At the SOGGA level, Pb on the Mg site (Pb_Mg) in tetragonal Rh₂Mg₂Sr (#139) (1 out of 10) (remark: doubtful: it includes the strain energy of another functional's geometry) shows a substitution energy of -0.6 eV.
According to LDA, Ru substituting for Tc in TcCl3 (R-3m) (1 in 6) (remark: doubtful: it includes the strain energy of another functional's geometry) has a substitution energy of 1.4 eV.
According to r2SCAN, Sn on the Al site (Sn_Al) in monoclinic Al₂GaCuRh₂Hf₃ (#8) (1 out of 6) has a substitution energy of 0.6 eV.
According to r²SCAN+rVV10, substitutional Ir (Ir_Si) in BC8 silicon (1 out of 64) (remark: doubtful) has a substitution energy of -0.2 eV.
According to r²SCAN-L, Br on the Te site (Br_Te) (site 2 of 3) in monoclinic Pd₃PtTe₈ (#12) (1 out of 24) (remark: doubtful: it includes the strain energy of another functional's geometry) has a substitution energy of -0.1 eV.
According to PBEsol, Ni substituting for Fe in Sr3TiFe2O9 (P-3m1) (1 in 6) has a substitution energy of 1.9 eV.
According to optB86b-vdW, P substituting for Ge in SrMgGe (Pnma) (1 in 8) (remark: doubtful: it includes the strain energy of another functional's geometry) has a substitution energy of -0.5 eV.
According to HSE06, Sn on the Ga site (Sn_Ga) in tetragonal GaPt₆Y (#123) (1 out of 4) (remark: doubtful: it includes the strain energy of another functional's geometry) has a substitution energy of 0.2 eV.
At the HSE06 level, Ag on the In site (Ag_In) in trigonal AlInLa (#157) (1 out of 9) shows a substitution energy of 0.4 eV.
At the PBEsol level, Ge on the As site (Ge_As) (site 3 of 3) in tetragonal Al₆As₅Sb (#115) (1 out of 20) shows a substitution energy of 1.7 eV.
At the HSE06 level, Ru on the Ta site (Ru_Ta) in orthorhombic tantala (Ta₂O₅) (#65) (1 out of 8) shows a substitution energy of 8.1 eV.
According to r²SCAN+rVV10, Sb on the Se site (Sb_Se) in monoclinic silver selenite (Ag₂SeO₃) (#14) (1 out of 8) (remark: doubtful: it includes the strain energy of another functional's geometry) has a substitution energy of -0.2 eV.
According to rVV10, As substituting for Se (6-fold site) in Sc2Se3 (R-3m) (1 in 21) has a substitution energy of 1.8 eV.
At the PET-OMAD-S (machine-learned potential) level, Al on the Ge site (Al_Ge) (site 5 of 5) in monoclinic Sn₃Ge₅Si₄ (#8) (1 out of 15) shows a substitution energy of 0.2 eV.
According to MS0, Sr on the Ba site (Sr_Ba) (4-fold site) in monoclinic YBa₃Sb₃ (#15) (1 out of 12) (remark: doubtful: it includes the strain energy of another functional's geometry) has a substitution energy of 0.2 eV.
According to MACE-MPA-0 (machine-learned potential), Sb on the Mg site (Sb_Mg) in monoclinic MgBaSiS₄ (#11) (1 out of 4) has a substitution energy of 3.3 eV.